| compound | system | method | Mo-C distance at the transition state (a bond that the reaction breaks) [Å] | lower bound on the transition state's imaginary frequency [cm-1] | zero-point correction to the transition-state energy (relative to the separated reactants) [eV] |
|---|---|---|---|---|---|
| clean (110) surface of molybdenum | reaction Mo(cht)(CO)3 → Mo(cht)(CO)2* + CO* (Mo(cht)(CO)3 = tricarbonyl(cycloheptatriene)molybdenum), lateral cell area: 1.12 nm² | r2SCAN+rVV10 | 2.58 | 64 | -0.13 |